Computed values

* orthorhombic NiAgIn₂ in Imm2: optB86b-vdW (remark: doubtful: it includes the strain energy of another functional's geometry) E_f -0.04 eV atom⁻¹
* monoclinic PtNb₂Se₆ in C2/m: rev-vdW-DF2 (remark: doubtful: it includes the strain energy of another functional's geometry) E_f -0.68 eV atom⁻¹